DFT results

Within DFT (r2SCAN), Heusler CuAuZn2 is found to have a net magnetization of 0.00 μ_B/atom. Zr3GeN (space group Cmcm) was studied in DFT (r2SCAN), where its net magnetization equals 0.00 μ_B/atom.